Crystal	Space group	Method	Formation enthalpy [eV per atom]	experiment
dibismuth tritelluride (Bi₂Te₃)	R3̄c	PBEsol	-0.1	Bi2Te3 (R-3m): formation enthalpy -77.4 kJ/mol (298 K)